Calculated properties

Compound, Symmetry, Method, Average self-force constant of Sr [N/m], Average self-force constant of Al [N/m], Average self-force constant of O [N/m], Average self-force constant of F [N/m]
tetragonal AlFO4Sr3, #140, r2SCAN meta-GGA, 127, 458, 179, 81